Calculated properties

tetragonal LiInSnTe4 (I-4) by DD-RSH-CAM with spin-orbit coupling -> calculated band gap 1.53 eV